Formula	Case	Functional	Remark	Result
t-HfO2 (112) slab in vacuum (P42/nmc, 8 cation layers)	top and bottom surfaces each with 1 × (3 O removed, 2 N put in their place) per 36 Å² in-plane cell, indices in the 3.6 × 3.6 × 5.2 Å basis	r2SCAN+rVV10	not checked against measurements; the film left that phase as it relaxed, and what it became depends on the search	effective co-ordination number of cation layer 1, counting inwards from the face whose vacuum level is higher 4.8; effective co-ordination number of cation layer 2, counting inwards from the face whose vacuum level is higher 6.0; effective co-ordination number of cation layer 3, counting inwards from the face whose vacuum level is higher 6.3; effective co-ordination number of cation layer 4, counting inwards from the face whose vacuum level is higher 6.0; effective co-ordination number of cation layer 5, counting inwards from the face whose vacuum level is higher 6.0; effective co-ordination number of cation layer 6, counting inwards from the face whose vacuum level is higher 6.3
Er-for-Al substitution at the (10-10) 180° domain wall of wurtzite-structure AlN	inversion boundary IDB* with zigzag structure, defect with q = 0, periodic wall area 93 Å² per defect, wall moved without bending	LDA on r2SCAN+rVV10 geometries	not checked against measurements	migration barrier for the domain-wall step through the defect, easier direction 3.073 eV; barrier to the wall stepping through the defect in the less favourable direction 3.196 eV; overall energy barrier for the domain wall to pass the defect, easier direction 3.146 eV; highest overall energy barrier for domain-wall motion past the defect in the harder direction 3.196 eV; clean-wall barrier for an equal wall area 2.976 eV
ligand substitution in aqueous medium ([As(OH)3] + C6H6O2 ⇄ [As(C6H4O2)(OH)] + 2 H2O)	ligand, in any protonation state: catecholate	PBE0-D3(BJ)/SMD//B3LYP-D4 with no outer waters	not checked against measurements, and ωB97M-V/SMD's mean absolute error on binding constants is 8.1 log units	log10(Keq) at T = 25 °C 0.8
surface reaction H2O(ads) + Br(ads) → HBr(ads) + OH(ads) on Mo(111)	-	RPBE//rev-vdW-DF2	the saddle is mainly another motion than the bond's breaking	transition-state energy relative to the separately adsorbed reactants 1.56 eV